{"compound": "single aluminum atom on the (100) face of silver", "method": "r2SCAN+rVV10", "minimum adatom–Ag distance at the TS of the lowest-barrier hop [Å]": 2.50, "hTS of the easiest hop (zero at the clean surface's outermost atom) [Å]": 1.95, "q_Bader(TS), lowest-barrier hop [e]": 0.73, "absolute Hirshfeld spin moment of the adatom at the saddle point of the easiest hop [Bohr magnetons]": 0.00}
{"compound": "Ag/Ag(2 ML)/Ru(0001) (single adatom, pseudomorphic film)", "method": "r2SCAN+rVV10", "remark": "the adatom is metastable, as it's lower once it enters or rearranges the surface; the added element's arrangement is assumed", "d(ad–Ag), shortest, most stable site [Å]": 2.70, "vertical adatom height in the most favourable adsorption site, referenced to the clean surface's outermost atom [Å]": 2.18, "Bader charge at the lowest-energy site [e]": 0.06, "adatom local spin magnetic moment, magnitude, by Hirshfeld analysis at the energetically most favourable site [Bohr magnetons]": 0.00}